First-principles data

HSE06 predicts that the point defect Sb_Al in rhombohedral LaAlO3 (space group R-3c) (in its lowest form at each charge) (remark: rough, as the host's stress is far from linear; not checked against measurements) has a dε(+2/0)/dP, referenced to the VBM of 36 meV/GPa and a d[E_C − ε(+2/0)]/dP of -45 meV/GPa.